Crystal	Functional	Remark	Result
film of cubic InP(110) on cubic SrZrO3(110)	r2SCAN+rVV10	-	work per unit area to separate the interface into two free surfaces 1.33 J/m²; shortest film–substrate distance 2.13 Å; interface dipole 1.35 eV
film of hexagonal V2AlC(0001) on monoclinic LaTaO4(001)	r2SCAN+rVV10	this method failed a lab check: work of separation	work per unit area to separate the interface into two free surfaces 1.83 J/m²